- amorphous Ta2O5 with 4.7 OH per nm², H2 adsorbed on a full inhibitor layer of butylphosphonic acid (bound by BuPO3H2 + OH* → PC4H10O3* + H2O; 4.7 per nm²), 1.27 nm² cell: rev-vdW-DF2//r²SCAN+rVV10 (remark: r2SCAN+rVV10 missed its lab check on layers' densities and losses; one patch of a glass that a learned potential made; the reference surface relaxed to a lower form; the slab has a lower form) adsorption energy for molecular (undissociated) adsorption, negative if favorable -0.15 eV
- interstitial chlorine in amorphous indium gallium zinc oxide (In:Ga:Zn = 1:2:1), relative to ½Cl2 with EF at the conduction band minimum, for a site whose q = -1 configuration is chloride, Cl bridging two In atoms at 2.57 and 2.82 Å: HSE (remark: a learned potential made the glass; not checked against measurements; one site in one model) charged-state formation energy (q = -1) -1.10 eV
- •Si≡Si_2O centre near the interface of Si(001)/SiO2/La:HfO2, 0.4 Å from the bottom SiO2/Si(001) interface (interface 4), on the Si side: TASK (remark: one site in one model; the same calculation in HSE06 failed its lab check) 0/-1 trap level above the silicon valence band edge 0.81 eV
- gaseous RuMeCl, name: chloro(methyl)ruthenium: CCSD(T)//ωB97X-D3(BJ) (remark: not checked against measurements; a ground state's spin is unsure; spin-contaminated) vertical ionization energy 9.24 eV
- a-InGaZnO (In:Ga:Zn = 3:1:2), O atom (bonded to 1 In and 3 Zn; 3.35 Å from the defect) at an O vacancy holding one H (charge +1; as H on metal; the missing O was bonded to 2 In and 2 Zn; nearest metals Zn at 1.9 Å, In at 2.1 Å, In at 2.9 Å, Zn at 3.1 Å and Ga at 3.1 Å): HSE06 on r²SCAN geometries (remark: such values missed their lab check; a learned potential made the glass; the sign means little, as η is near 1) oxygen-17 quadrupolar coupling C_Q -2.87 MHz
- aqueous cleavage of the Ge-N bond of Ge(OH)3-NHGeH3 (a cluster model of germanium oxynitride) by F⁻, with 3 extra explicit water molecules and 1 M etchant, via an associative route: LC-ωPBE-D3(BJ)/SMD//B3LYP-D4 (remark: this method missed its lab check; the change with temperature is unreliable) per-bond log10 TST rate (rate in s⁻¹) for 1 M etchant at T = 80 °C 2.8
- CHC(O)O* dissociation into CO2* and CH* on Ir(111): optB88-vdW//rev-vdW-DF2 (remark: not checked against measurements) reaction energy with each species adsorbed separately -0.70 eV
- the gas-phase dissociation TiCl(OMe) → TiCl + OCH3: B2GP-PLYP-D3(BJ)//ωB97X-D3(BJ) (remark: not checked against measurements) energy required to break the bond at T = 0 K 4.95 eV
- MoI(a) → Mo(a) + I(a) dissociation step on the Mo(321) facet: rev-vdW-DF2 r(Mo···I) of the scissile bond in the transition structure 4.21 Å, ν‡ (magnitude of the imaginary frequency, fixed slab) 24 cm-1, net atomic Bader charges summed over the adsorbate in the transition state -0.55 e, zero-point vibrational energy correction to the forward reaction barrier -0.01 eV
- gas-phase dissociative ionization e⁻ + GaH3(SMe2) → GaH3⁺ (as loosely held pieces) + Me2S + 2 e⁻: PBE0-D3(BJ)//ωB97X-D3(BJ) (remark: not checked against measurements) thermodynamic threshold (T = 0 K) 10.88 eV
- amorphous HfO2 surface with an OH density of 6.7 nm⁻², reaction AsH3 → AsH2* + H* (with the H going to the surface's O), 1.19 nm² of surface per supercell: r²SCAN+rVV10 (remark: one patch of a glass that a learned potential made; other bonds change too) d_H-O (new bond, product state) 1.00 Å, d_As-Hf (new bond, product state) 2.82 Å
- elementary step Ta(CH3)3Cl2* + AlCl2* → Ta(CH3)3Cl* + AlCl3* on Al-terminated Al3Ta(110): harmonic transition-state theory on rev-vdW-DF2 (remark: this method missed its lab check on barriers; an adsorbed state has a lower form, perhaps behind a barrier; the barrier may be too low, as DFT didn't follow the whole path; no saddle, as the path falls straight to the products) log10 of the forward rate constant in s⁻¹ at 200 °C, per site at unit coverages 6.7, log10 of the forward rate constant in s⁻¹ at 300 °C, per site at unit coverages 7.3, log10 of the forward rate constant in s⁻¹ at 400 °C, per site at unit coverages 7.7